## VHO (No. 216)
r2SCAN shifted to the HSE06 gap results
n(0): 2.62
high-frequency dielectric constant: 6.89
real part of the complex refractive index at 589 nm: 2.77
Abbe's number: 14
direct absorption onset at α = 1 μm⁻¹: 3.79 eV
calculated excess of the optical onset over the energy gap: 0.54 eV

## NaCaPaO4 (Imma)
r2SCAN shifted to the HSE06 gap results
n(0): 1.76
high-frequency dielectric constant: 3.11
real part of the complex refractive index at 589 nm: 1.79
long-wavelength Δn: 0.121
birefringence (λ = 589 nm): 0.128
Abbe's number: 43

## InCrSn2Cl8 (No. 2)
r2SCAN+U+rVV10 shifted to the HSE06 gap results
n(0): 2.10
high-frequency dielectric constant: 4.43
real part of the complex refractive index at 589 nm: 2.20
long-wavelength Δn: 0.117
birefringence (λ = 589 nm): 0.137
direct absorption onset at α = 1 μm⁻¹: 2.85 eV

## LiNiInF6 (P42nm)
r2SCAN+U shifted to the HSE06 gap results
n(0): 1.50
high-frequency dielectric constant: 2.26
real part of the complex refractive index at 589 nm: 1.51
long-wavelength Δn: 0.029
birefringence (λ = 589 nm): 0.030
Abbe's number: 70

## Mg3VBr8 (No. 166)
r2SCAN+U+rVV10 shifted to the HSE06 gap results
n(0): 1.84
high-frequency dielectric constant: 3.39
real part of the complex refractive index at 589 nm: 1.87
long-wavelength Δn: 0.033
birefringence (λ = 589 nm): 0.037
Abbe's number: 40

## Cs2FeCl4 (No. 139)
r2SCAN+U+rVV10 shifted to the HSE06 gap results
n(0): 1.72
high-frequency dielectric constant: 2.97
real part of the complex refractive index at 589 nm: 1.75
long-wavelength Δn: 0.010
birefringence (λ = 589 nm): 0.011
Abbe's number: 37

## Rb2Nd2PaSe6 (No. 12)
r2SCAN+rVV10 shifted to the HSE06 gap results
n(0): 2.18
high-frequency dielectric constant: 4.74
real part of the complex refractive index at 589 nm: 2.42
long-wavelength Δn: 0.181
birefringence (λ = 589 nm): 0.407
direct absorption onset at α = 1 μm⁻¹: 2.09 eV

## MgCoFe2Ti3(PO4)6 (P1)
r2SCAN+U shifted to the HSE06 gap results
n(0): 1.82
high-frequency dielectric constant: 3.31
real part of the complex refractive index at 589 nm: 1.72
long-wavelength Δn: 0.168
birefringence (λ = 589 nm): 0.156
direct absorption onset at α = 1 μm⁻¹: 1.55 eV

## C14H14MnN10 (No. 2)
r2SCAN+rVV10 shifted to the HSE06 gap results
n(0): 1.91
high-frequency dielectric constant: 3.64
real part of the complex refractive index at 589 nm: 2.01
long-wavelength Δn: 0.492
birefringence (λ = 589 nm): 0.607
direct absorption onset at α = 1 μm⁻¹: 2.34 eV

## Ta4Pt5Sn5 (No. 82)
r2SCAN shifted to the HSE06 gap results
n(0): 4.07
high-frequency dielectric constant: 16.5
real part of the complex refractive index at 589 nm: 6.14
long-wavelength Δn: 0.007
birefringence (λ = 589 nm): 0.500
direct absorption onset at α = 1 μm⁻¹: 1.92 eV

## Rb2KUF6 (P21/c)
r2SCAN+U shifted to the HSE06 gap results
n(0): 1.47
high-frequency dielectric constant: 2.18
real part of the complex refractive index at 589 nm: 1.49
long-wavelength Δn: 0.005
birefringence (λ = 589 nm): 0.005
direct absorption onset at α = 1 μm⁻¹: 3.50 eV

## NaCa2ReO6 (No. 14)
r2SCAN shifted to the HSE06 gap results
n(0): 2.14
high-frequency dielectric constant: 4.58
real part of the complex refractive index at 589 nm: 2.24
long-wavelength Δn: 0.042
birefringence (λ = 589 nm): 0.052
Abbe's number: 15

## Li2Cu2ThSe4 (C2/m)
r2SCAN shifted to the HSE06 gap results
n(0): 2.62
high-frequency dielectric constant: 6.88
real part of the complex refractive index at 589 nm: 2.90
long-wavelength Δn: 0.181
birefringence (λ = 589 nm): 0.266
direct absorption onset at α = 1 μm⁻¹: 2.35 eV

## Na3CeCl7 (Cm)
r2SCAN+rVV10 shifted to the HSE06 gap results
n(0): 1.84
high-frequency dielectric constant: 3.37
real part of the complex refractive index at 589 nm: 2.01
long-wavelength Δn: 0.061
birefringence (λ = 589 nm): 0.165
direct absorption onset at α = 1 μm⁻¹: 2.29 eV

## Na3GdBr3Cl3 (No. 146)
r2SCAN+rVV10 shifted to the HSE06 gap results
n(0): 1.65
high-frequency dielectric constant: 2.72
real part of the complex refractive index at 589 nm: 1.67
long-wavelength Δn: 0.001
birefringence (λ = 589 nm): 0.001
Abbe's number: 49

## Au3Sb2F18 (No. 14)
r2SCAN+rVV10 shifted to the HSE06 gap results
n(0): 1.69
high-frequency dielectric constant: 2.86
real part of the complex refractive index at 589 nm: 1.76
long-wavelength Δn: 0.183
birefringence (λ = 589 nm): 0.242
direct absorption onset at α = 1 μm⁻¹: 2.69 eV

## Hg2TcBr8 (No. 12)
r2SCAN+rVV10 shifted to the HSE06 gap results
n(0): 2.31
high-frequency dielectric constant: 5.34
real part of the complex refractive index at 589 nm: 2.65
long-wavelength Δn: 0.099
birefringence (λ = 589 nm): 0.142
direct absorption onset at α = 1 μm⁻¹: 2.22 eV

## Rb2MnBr2Cl2 (No. 71)
r2SCAN+U+rVV10 shifted to the HSE06 gap results
n(0): 1.72
high-frequency dielectric constant: 2.98
real part of the complex refractive index at 589 nm: 1.75
long-wavelength Δn: 0.025
birefringence (λ = 589 nm): 0.028
Abbe's number: 37

## NaMg2NpO6 (No. 146)
r2SCAN shifted to the HSE06 gap+SOC results
n(0): 2.01
high-frequency dielectric constant: 4.04
real part of the complex refractive index at 589 nm: 2.09
long-wavelength Δn: 0.034
birefringence (λ = 589 nm): 0.049
Abbe's number: 12

## Ba2CoMoO6 (Fm-3m)
r2SCAN+U shifted to the HSE06 gap results
n(0): 2.33
high-frequency dielectric constant: 5.41
real part of the complex refractive index at 589 nm: 2.47
Abbe's number: 11
direct absorption onset at α = 1 μm⁻¹: 3.05 eV
calculated excess of the optical onset over the energy gap: 0.28 eV

## indium manganite (No. 185)
r2SCAN+U shifted to the HSE06 gap results
n(0): 2.15
high-frequency dielectric constant: 4.63
real part of the complex refractive index at 589 nm: 2.28
long-wavelength Δn: 0.106
birefringence (λ = 589 nm): 0.063
direct absorption onset at α = 1 μm⁻¹: 2.50 eV

## RbSr3Br7 (C2/m)
r2SCAN+rVV10 shifted to the HSE06 gap results
n(0): 1.75
high-frequency dielectric constant: 3.07
real part of the complex refractive index at 589 nm: 1.78
long-wavelength Δn: 0.021
birefringence (λ = 589 nm): 0.024
Abbe's number: 35

## IrSiS (No. 4)
r2SCAN shifted to the HSE06 gap results
n(0): 3.59
high-frequency dielectric constant: 12.9
real part of the complex refractive index at 589 nm: 4.52
long-wavelength Δn: 0.066
birefringence (λ = 589 nm): 0.550
direct absorption onset at α = 1 μm⁻¹: 1.90 eV

## Sb3AsS6 (No. 36)
r2SCAN+rVV10 shifted to the HSE06 gap results
n(0): 2.93
high-frequency dielectric constant: 8.56
real part of the complex refractive index at 589 nm: 3.45
long-wavelength Δn: 0.128
birefringence (λ = 589 nm): 0.301
direct absorption onset at α = 1 μm⁻¹: 2.26 eV

## Ag3BiTe3 (No. 148)
r2SCAN shifted to the HSE06 gap+SOC results
n(0): 4.86
high-frequency dielectric constant: 23.6
real part of the complex refractive index at 589 nm: 4.01
long-wavelength Δn: 0.300
birefringence (λ = 589 nm): 0.522
direct absorption onset at α = 1 μm⁻¹: 0.94 eV

## KHgAuSe2 (No. 13)
r2SCAN+rVV10 shifted to the HSE06 gap results
n(0): 2.52
high-frequency dielectric constant: 6.37
real part of the complex refractive index at 589 nm: 2.79
long-wavelength Δn: 0.176
birefringence (λ = 589 nm): 0.308
direct absorption onset at α = 1 μm⁻¹: 2.63 eV

## MgVO2 (No. 227)
r2SCAN+U shifted to the HSE06 gap results
n(0): 1.99
high-frequency dielectric constant: 3.98
real part of the complex refractive index at 589 nm: 2.04
Abbe's number: 27
direct absorption onset at α = 1 μm⁻¹: 3.92 eV
calculated excess of the optical onset over the energy gap: 0.89 eV

## EuYAl6(BO3)8 (C2)
r2SCAN shifted to the HSE06 gap results
n(0): 1.71
high-frequency dielectric constant: 2.93
real part of the complex refractive index at 589 nm: 1.75
long-wavelength Δn: 0.100
birefringence (λ = 589 nm): 0.129
Abbe's number: 15

## Cs3(HSeO4)(SeO4) (P21/m)
r2SCAN shifted to the HSE06 gap results
n(0): 1.63
high-frequency dielectric constant: 2.64
real part of the complex refractive index at 589 nm: 1.64
long-wavelength Δn: 0.046
birefringence (λ = 589 nm): 0.048
Abbe's number: 59

## SrMoF5 (No. 15)
r2SCAN+U shifted to the HSE06 gap results
n(0): 1.56
high-frequency dielectric constant: 2.44
real part of the complex refractive index at 589 nm: 1.58
long-wavelength Δn: 0.038
birefringence (λ = 589 nm): 0.040
Abbe's number: 56

## KAgPaSe3 (No. 63)
r2SCAN+rVV10 shifted to the HSE06 gap results
n(0): 2.33
high-frequency dielectric constant: 5.43
real part of the complex refractive index at 589 nm: 2.45
long-wavelength Δn: 0.177
birefringence (λ = 589 nm): 0.227
direct absorption onset at α = 1 μm⁻¹: 2.54 eV

## Ga2BiP (No. 122)
r2SCAN+rVV10 shifted to the HSE06 gap results
n(0): 3.87
high-frequency dielectric constant: 15.0
real part of the complex refractive index at 589 nm: 5.16
long-wavelength Δn: 0.018
birefringence (λ = 589 nm): 0.309
direct absorption onset at α = 1 μm⁻¹: 0.76 eV